{"formula": "bare molybdenum(110)", "case": "reaction MoO2Cl2 → MoO2Cl* + Cl* at a full inhibitor layer of CF3COOH (bound by CF3COOH → C2OF3* + O* + ½ H2; 3.9 per nm²), cell footprint 1.54 nm², gas pressure set to 10 Pa", "xc": "transition-state theory on optB88-vdW//r²SCAN+rVV10", "remark": "not checked against measurements; the product can fall back, so it assumes a further step that takes 1 s; with estimated vibrations", "log10 of the net rate per site in s⁻¹, ignoring competing reactions (250 °C)": -10.3, "log10 of the net rate per site in s⁻¹, ignoring competing reactions (400 °C)": -10.7, "log10 of the net rate per site in s⁻¹, ignoring competing reactions (550 °C)": -11.3}
{"formula": "hexagonal Os", "sg": "P6₃/mmc", "case": "unsupported nanowire of diameter 0.95 nm with its axis along [101̄0], made, 24 atoms/cell", "xc": "PBEsol + non-self-consistent spin-orbit coupling on rescaled r²SCAN geometries", "remark": "functionals differ widely on its moments; run without spin, though it may be magnetic", "density of states at the Fermi level [states/(eV atom)]": 1.49}
{"formula": "a-InGaZnO₄ obtained at a quenching rate of 270 K ps⁻¹", "case": "In atom (bonded to 5 O; 3.25 Å from the defect) at interstitial H (charge +1; as a hydroxyl; nearest metals Ga at 2.3 Å, Ga at 2.7 Å, Zn at 2.7 Å, In at 2.8 Å and Zn at 3.0 Å)", "xc": "r2SCAN", "remark": "such values missed their lab check, which had only other elements; a learned potential made the glass", "quadrupole coupling C_Q of ¹¹⁵In [MHz]": 188, "field-gradient asymmetry η": 0.83}
{"formula": "Si₂₇C₁₈O₄₅H₅₄ model of porous organosilicate glass (SiCOH) with two methyls for every three silicon atoms", "case": "one He atom, at the migration bottleneck of one glass model, centred 3.19 Å from the nearest atom before gas insertion, tightest contact 3.22 Å from guest He to host H", "xc": "rev-vdW-DF2 on r²SCAN+rVV10 geometries", "remark": "not checked against measurements; the glass is a bond-switching model", "barrier to permeation (highest point of the easiest path through the glass, relative to the free gas) [eV]": -0.02, "barrier to diffusion (highest point of the easiest path through the glass, relative to the lowest site) [eV]": 0.03}
{"formula": "aqueous conversion of [Cd(C3H3N2)(H2O)5]⁺ (octahedral, singlet, ligand bound by 1 ring N) to [Cd(C3H4N2)(OH)(H2O)3]⁺ (square pyramidal, singlet, ligand bound by 1 ring N, protonated at ring N)", "case": "balanced by liquid water; ligand, in any protonation state: pyrazole", "xc": "r²SCAN-D4/SMD//B3LYP-D4 with no outer waters", "remark": "not checked against measurements", "standard Gibbs energy change at 25 °C [kJ/mol]": 5.2}
{"formula": "a shorted capacitor of polar (Pca21) Hf0.5Zr0.5O2 (001) between Mo(110) electrodes", "case": "8 cation planes thick, ordered alloy, bcc Mo strained to fit the film, abrupt single-domain model, polarization counted from cubic fluorite, with 1/2 H added for each outermost cation at its top interface, at the bottom electrode", "xc": "PBEsol on r²SCAN+rVV10 geometries", "remark": "the same calculation in r2SCAN+rVV10 missed its lab check; includes any change in the interface's bonding", "change in the electron barrier on polarization switching (pointing away from the electrode minus toward it) [eV]": 0.28}
{"formula": "a-InGaZnO (In:Ga:Zn = 2:1:3)", "case": "Zn atom (bonded to 4 O; 2.38 Å from the defect) at interstitial H (charge +1; as a hydroxyl; nearest metals Zn at 2.3 Å, Zn at 2.4 Å, Ga at 2.5 Å, In at 2.9 Å and In at 2.9 Å)", "xc": "HSE06 on r²SCAN geometries", "remark": "such values missed their lab check; a learned potential made the glass", "quadrupole coupling C_Q of ⁶⁷Zn [MHz]": 28.4}
{"formula": "polar Pca2₁ phase of HfO₂ with 12.5 cat.% Al and compensating vacancies on 3.12% of O sites", "case": "film orientation (111), biaxial strain 0%, alloy model: one Hf₂₈Al₄O₆₂ SQS, domain state: single, tensor axes: 1 = long axis, 3 = P direction from the fluorite reference", "xc": "LDA", "remark": "not checked against measurements; a more distorted form of the stress-free polar phase is lower", "piezoelectric constant d33,f of a clamped film (along its normal) [pm/V]": -2.23}
{"formula": "Zr-substituted anatase TiO₂ (1 Zr on Ti sites per 16 formula units)", "case": "equilibrium P4̄m2 lattice, parent anatase cell axes ordered so that a ≤ b", "xc": "r²SCAN+rVV10", "remark": "this method missed its lab check", "soft-mode frequency along a [cm-1]": 238, "soft-mode frequency along b [cm-1]": 238, "soft-mode frequency along c [cm-1]": 326, "soft-mode share of the ionic permittivity along a": 0.60, "soft-mode share of the ionic permittivity along b": 0.60, "soft-mode share of the ionic permittivity along c": 0.65}
{"formula": "isolated neutral Y–Rh diatomic system", "case": "pair energy minus the sum of the isolated-atom energies, lowest state found", "xc": "scalar-relativistic PBE0", "remark": "not checked against measurements", "interaction energy (0.3 Å apart) [eV]": 10477.1, "interaction energy (0.35 Å apart) [eV]": 7119.8, "interaction energy (0.4 Å apart) [eV]": 5053.4, "interaction energy (0.45 Å apart) [eV]": 3545.5, "interaction energy (0.5 Å apart) [eV]": 2553.0, "interaction energy (0.6 Å apart) [eV]": 1436.9}
{"formula": "a-In-Zn-O (cation ratio In:Zn = 1:1)", "case": "In atom (bonded to 5 O at 2.00 to 2.42 Å), defect-free, melt-quenched sample 3", "xc": "LAK on r²SCAN geometries", "remark": "such values missed their lab check, which had only other elements; a learned potential made the glass", "quadrupole coupling C_Q of ¹¹⁵In [MHz]": -295}
{"formula": "the gas-phase dissociative ionization e⁻ + HfO2 → HfO + O⁺ + 2 e⁻", "xc": "B2GP-PLYP-D3(BJ)//ωB97X-D3(BJ)", "remark": "not checked against measurements", "thermochemical threshold energy at 0 K [eV]": 19.08}